Simulation summary

With DFT-r2SCAN, we obtain for alpha-Ga$_{4}$GeO$_{8}$ a mass-specific heat capacity at 300 K of 0.492 kJ/(kg K).